According to HSE06-D3(BJ)//r2SCAN+rVV10 with a CCSD(T) cluster correction, the etch step (*O)Si(OH)3 + H2O(g) → *OH + Si(OH)4(g) (H2O breaking the last Si-O back bond; once the site has reacted with 2 H2O) on α-cristobalite SiO₂(101) at a single-silanol coverage of 4.9 groups/nm² (1.63 nm² cell) (remark: r2SCAN+rVV10 missed its lab check on barriers; a higher saddle may lie on the way) has an intrinsic activation barrier (referenced to the adsorbed reactants) of 1.85 eV, a saddle-point energy relative to the separated-reactant asymptote of 1.12 eV and a backward barrier from the surface-bound products of 1.37 eV.

At the r2SCAN+rVV10 level, the etch step HCl(g) → Cl (on 2 Zn) + H (on 1 O) (HCl splitting its H-Cl bond, starting over In and O) on bare a-InGaZnO₄ slab (1.16 nm² cell) (remark: not checked against measurements; no saddle was found; one patch of a glass that a learned potential made) shows an activation energy from the initial state of 0.00 eV.

At the rev-vdW-DF2//r2SCAN+rVV10 level, the etch step (*Si)2(*SiH)Si(OH) + H2O(g) → (*Si)(*SiH)Si(OH)2 + *SiH (H2O breaking the Si-Si back bond) on H/Si(100)-(2×1) with H-Si-Si-H dimers (1.18 nm² cell) (remark: r2SCAN+rVV10 missed its lab check on barriers) shows an intrinsic activation barrier (referenced to the adsorbed reactants) of 1.55 eV, a saddle-point energy relative to the separated-reactant asymptote of 1.09 eV and a back-reaction barrier of 1.36 eV.

At the rev-vdW-DF2//r2SCAN+rVV10 level, the etch step *AlF3 + HF(g) → *AlF3-F + H (on 1 O) (HF splitting its H-F bond) on fluorinated α-Al2O3(1-102), with 8.2 terminal F and 8.2 bridging F per nm² (1.22 nm² cell) (remark: not checked against measurements; a higher saddle may lie on the way; a lower path may exist; a surface atom is also pulled from its site; the saddle covers only a later part of the step; the surface is metastable, as it has a lower form) shows an intrinsic activation barrier (referenced to the adsorbed reactants) of 2.57 eV and a saddle-point energy relative to the separated-reactant asymptote of 1.25 eV.

According to optB88-vdW//r2SCAN+rVV10, the reaction C2H3O2* + H2 → AcOH + H* at a full inhibitor layer of acetic acid (bound by AcOH + OH* → C2H3O2* + H2O; 5.6 per nm²) on native copper oxide modeled as Cu₂O(100) with 5.6 bridging OH nm⁻² (1.43 nm² cell) (remark: r2SCAN+rVV10 missed its lab check on layers' densities and losses; a lower path may exist; the reference surface relaxed to a lower form) has a ΔE‡ (from the adsorbed state) of 0.92 eV and a ΔE‡ relative to the separated reactants of 0.86 eV.

According to ωB97M-V//r2SCAN+rVV10, the ligand transfer F* + SOCl2 → Cl* + SOFCl, which hands Cl to a top Hf atom (originally bonded to 6 F) on (100) surface of HfF₄ (1.52 nm² cell) (remark: r2SCAN+rVV10 missed its lab check on barriers; a higher saddle may lie on the way; a lower path may exist) has a ΔE‡ relative to the adsorbed state of 1.29 eV, a saddle-point energy relative to the separated reactants of -0.04 eV, a backward barrier from the adsorbed product state of 0.37 eV and an overall activation barrier including product desorption (maximum energy increase from any state to a subsequent one) of 1.40 eV.

At the HSE06-D3(BJ)//r2SCAN+rVV10 level, the reaction N-H* + SiH2(NEt2)2 → N-SiH(NEt2)2* + H2 (SiH2(NEt2)2 = bis(diethylamino)silane) on a-Si₃N₄ slab terminated by NH₂ (4.3 nm⁻²) and NH (4.3 nm⁻²) (2.33 nm² cell) (remark: r2SCAN+rVV10 missed its lab check on barriers; its edge-sharing tetrahedra may be unusually reactive; one patch of a glass that a learned potential made; the slab has a lower form) shows a ΔE‡ (from the adsorbed state) of 1.39 eV and a ΔE‡ relative to the separated reactants of 0.38 eV.

According to r2SCAN+rVV10, the reaction SiMe2(NMe2)2 → SiMe2(NMe2)* + NMe2* (dissociative adsorption) on clean TiN(100) (1.16 nm² cell) (remark: this method missed its lab check on barriers; crowded by its periodic images; its electronic state is in doubt) has a transition-state energy relative to the adsorbed state of 0.41 eV and an overall kinetic barrier (largest cumulative energy climb between any state and a later one) of 0.41 eV.

At the HSE06-D3(BJ)//r2SCAN+rVV10 with a ωB97M-V cluster correction level, the reaction SiH3(g) + H* → SiH4(g) (abstraction by a radical) at a surface C atom on H-capped 4H-SiC(0001̄) (0.98 nm² cell) (remark: r2SCAN+rVV10 missed its lab check on barriers) shows a transition-state energy above the adsorbed reactants of 0.66 eV, a saddle-point energy relative to the reactant asymptote of 0.44 eV, a backward activation energy from the adsorbed product complex of 0.22 eV and an overall E_a (max. rise from any state to a later state, incl. desorption) of 0.66 eV.

According to rev-vdW-DF2//r2SCAN+rVV10, the reaction Si2H6(g) → SiH3* + SiH3* (dissociative adsorption) at the two atoms of one dimer (bare Ge and bare Ge) on otherwise H-saturated Si(001)(2×1) (2.36 nm² cell) (remark: r2SCAN+rVV10 missed its lab check on barriers) has a transition-state energy relative to the adsorbed state of 0.88 eV, a ΔE_TS with reactants at infinite separation as reference of 0.50 eV, a reverse barrier height E_b,rev of 2.45 eV and an overall kinetic barrier (largest cumulative energy climb between any state and a later one) of 0.88 eV.

At the rev-vdW-DF2//r2SCAN+rVV10 level, the reaction Hthd → thd* + H* (by O-H scission; Hthd = 2,2,6,6-tetramethyl-3,5-heptanedione (enol)) on bare Mo(110) slab (1.54 nm² cell) (remark: r2SCAN+rVV10 missed its lab check on barriers) shows a ΔE‡ (from the adsorbed state) of 0.54 eV and a ΔE‡ relative to the separated reactants of -2.15 eV.

At the HSE06-D3(BJ)//r2SCAN+rVV10 level, the reaction SnCl2(g) + H* → SnHCl2* (insertion in a surface bond) at a surface Ge atom on H-covered Ge(110) (1.36 nm² cell) (remark: not checked against measurements) shows a transition-state energy relative to the adsorbed state of 1.49 eV, a ΔE_TS with reactants at infinite separation as reference of 0.70 eV and a reverse barrier height E_b,rev of 1.56 eV.

According to HSE06-D3(BJ)//r2SCAN+rVV10, the reaction Mg (adatom) + Ga (top layer) → Mg (top layer) + Ga (adatom) (an adatom's exchange into the top layer) on clean GaN(11-20) (1.14 nm² cell) (remark: not checked against measurements) has an activation barrier of 0.71 eV and a reverse barrier height E_b,rev of 1.45 eV.

According to optB88-vdW//r2SCAN+rVV10, the reaction C2H3O2* + H2 → AcOH + H* at a full inhibitor layer of acetic acid (bound by AcOH + OH* → C2H3O2* + H2O; 5.7 per nm²) on wz-CoO(0001) with 5.7 bridging OH nm⁻², as a model of the native oxide on cobalt (1.40 nm² cell) (remark: r2SCAN+rVV10 missed its lab check on layers' densities and losses; a higher saddle may lie on the way; the saddle may be that of another motion; the top comes before the co-reactant splits; this method nearly closes the oxide's gap) has a ΔE‡ (from the adsorbed state) of 0.93 eV and a ΔE‡ relative to the separated reactants of 0.82 eV.

According to HSE06-D3(BJ)//r2SCAN+rVV10, the reaction SiH2(g) + NH2* → NH(SiH3)* (insertion in a surface bond) at a surface Ga atom on otherwise H-covered GaN(0001) (H on three top atoms in four, a neighbouring Ga bears H, 1.05 nm² cell) (remark: not checked against measurements; a higher saddle may lie on the way; the surface rearranged as it relaxed) has a transition-state energy relative to the adsorbed state of 3.47 eV and a reverse barrier height E_b,rev of 2.72 eV.

According to r2SCAN+rVV10, the etch step HF(g) → F (on 1 Si) + H (on 1 Si) (HF breaking its H-F bond) on bare NiSi(010), in the setting Pnma, whose b is the shortest axis (1.13 nm² cell) (remark: not checked against measurements; no saddle was found; the barrier from the intact adsorbed state is unknown; the surface is metastable, as it has a lower form) has an activation energy from the initial state of 0.00 eV.